Computed values

[r²SCAN] ordered Ga0.25Al1.75O3 (R-3): band gap's slope at 300 K (by vibrations at a fixed lattice) = -0.57 meV/K, band gap's zero point shift (by vibrations at a fixed lattice) = -709 meV, band gap's shift at 300 K (by vibrations at a fixed lattice) = -780 meV